Crystal & Case & Theory & Remark & Result \\
\hline
Mo(110) with 3.6 I per nm² on its terrace & etch step *MoI + *I → MoI2(g) (the Mo is an adatom, and takes I from the terrace), 1.12 nm² cell & r2SCAN+rVV10 & not checked against measurements; other bonds change too & reaction energy with the adsorbed products as the final state 0.02 eV \\
dissociation of adsorbed Ru(CH$_{2}$CHCHCH$_{2}$) into adsorbed Ru(CH$_{2}$CHCCH$_{2}$) and H on Ru(10$\bar{1}$5) & - & optB88-vdW//rev-vdW-DF2 & this method puts whole depositions too far uphill & ΔE$_{rxn}$ (species adsorbed separately) 0.20 eV \\